Simulation summary

With r2SCAN+D3(BJ), we obtain for CsRbBr2F2 (I4mm) (at 4 GPa) a wavenumber of the lowest-lying optical phonon at the Brillouin zone centre (negative if imaginary) of 26.49 cm^-1, an average electronic part of the relative permittivity of 2.976, a polarization-averaged long-wavelength refractive index of 1.725 and a refractive index difference n_e − n_o of 0.411. With PET-OMat-S (machine-learned potential), we obtain for Ti3Ag (Pm-3n) (ε_biax = -2% in the (001) plane) a wavenumber of the lowest-lying optical phonon at the Brillouin zone centre (negative if imaginary) of 113.4 cm^-1. Calculations on Ga2SeS (R3m) (+1% uniaxial strain along [1-100], other dimensions held) with HSE06+D3(BJ) yield a wavenumber of the lowest-lying optical phonon at the Brillouin zone centre (negative if imaginary) of 24.29 cm^-1. With PET-MAD-S 1.6 (machine-learned potential), we obtain for Mg5Pd (P-62m) a wavenumber of the lowest-lying optical phonon at the Brillouin zone centre (negative if imaginary) of 80.53 cm^-1. With PBEsol, we obtain for In4AsP3 (Pm-3m) (+2% uniaxial strain along [110]) a wavenumber of the lowest-lying optical phonon at the Brillouin zone centre (negative if imaginary) of 35.82 cm^-1. Calculations on MAX-phase Mo2GaC (ε_biax = -1% in the (0001) plane) with PBEsol yield a wavenumber of the lowest-lying optical phonon at the Brillouin zone centre (negative if imaginary) of 79.71 cm^-1. With PBEsol, we obtain for TaP (I4_1md) (ε_[110] = -2.4%, uniaxial) a wavenumber of the lowest-lying optical phonon at the Brillouin zone centre (negative if imaginary) of 144.0 cm^-1. Calculations on AlSb (P63/mmc) with HSEsol yield a wavenumber of the lowest-lying optical phonon at the Brillouin zone centre (negative if imaginary) of 111.2 cm^-1.